Calculated properties

* a Ga dangling bond (backed by three N) with added SH near the interface of Al2O3 on Al0.25Ga0.75N(0001), 0.8 Å into the Al0.25Ga0.75N from interface 1, the Ga face, (0001), of Al0.25Ga0.75N against Al2O3: r2SCAN (remark: one site in one model; shallow levels aren't counted; a lower structure may be missing; the passivant also bonds to other atoms; the passivant doesn't stay bonded at the defect; the defect moves or rebonds away from this site; a nearby site is lower; a lower state of another sort isn't counted; its depth differs with its charge) stable charge with the Fermi level at the VBM of Al0.25Ga0.75N 2 e, stable charge with the Fermi level at the CBM of Al0.25Ga0.75N 0.00 e
* Si₂=N• dangling bond with added H near the polar-face Si3N4/Al0.25Ga0.75N interface, 2.8 Å into the amorphous Si3N4 from interface 1, the metal face, (0001), of Al0.25Ga0.75N against Si3N4: HISS (remark: one site in one model; shallow levels aren't counted; a lower structure may be missing; the carrier is trapped on other atoms nearby) stable charge with the Fermi level at the VBM of Al0.25Ga0.75N 1 e, stable charge with the Fermi level at the CBM of Al0.25Ga0.75N 0.00 e